{"compound": "C6H12Te2", "space_group": "P-1", "system": "on the lattice of C6H12Se2", "method": "r²SCAN+D3(BJ)", "CBM effective mass [mₑ]": 1.46}